First-principles data

amorphous HfO₂ bearing 6.7 fluorine atoms per square nanometer, surface Hf atom (bonded to 3 O and 3 F, and to S of the adsorbate; 2.7 Å below the adsorbate-free surface's top heavy atom) beside intact adsorbed H2S, areal coverage of 0.84 per square nanometer; HSE06 ΔSCF on r2SCAN+rVV10 geometries (remark: its lab check passed, but had no case like this; one small patch, and a learned potential made the glass; the surface is metastable, as it has a lower form; less sure for a transition metal in a compound); binding energy offset of the hafnium 4f7/2 photoemission peak from the substrate's own peak: 0.71 eV